According to DFT-PBE, CCo$_{2}$Pr$_{2}$Si (Immm, No. 71) has a shear modulus of 35.8 GPa and a modulus of elasticity in tension of 97 GPa.
At the DFT-r2SCAN level, LiO$_{6}$TaTe (R3, No. 146) shows a shear modulus of 109 GPa and a modulus of elasticity in tension of 253 GPa.